[PBEsol ΔSCF on r²SCAN+rVV10 geometries] bare NiSi(010), in the setting Pnma, whose b is the shortest axis, surface Ni atom (bonded to 4 Si, and to Cl of the adsorbate; 0.2 Å above the adsorbate-free surface's top heavy atom) beside intact adsorbed SiMe2Cl2, coverage 0.89 per nm² (remark: its lab check passed, but had no case like this; the thin slab distorts; the surface is metastable, as it has a lower form; its calibration, in a metal, may not carry over; at best metastable, as a reacted form is lower): Ni 2p3/2 BE (vs. E_F, one-point calibration to experiment) = 852.83 eV